{"formula": "Cs2NbBr6", "sg": "Fm-3m, cubic", "xc": "r2SCAN+rVV10", "first-neighbor distance r(Nb–Br) [angstrom]": 2.58, "first-neighbor distance r(Cs–Br) [angstrom]": 3.78}